First-principles data

## a regular As-As bond with added H near the interface of Al2O3 on As-terminated In0.5Ga0.5As(001), 1.2 Å into the In0.5Ga0.5As from interface 1, the upper As-terminated (001) face of In0.5Ga0.5As against Al2O3
HISS results
remark: one site in one model; one charge is only metastable; includes a wider rearrangement of the stack; the same calculation in HSE06 missed its lab check
Fermi level position above the In₀.₅Ga₀.₅As VBM where the stable charge state changes between +2 and +1: -0.79 eV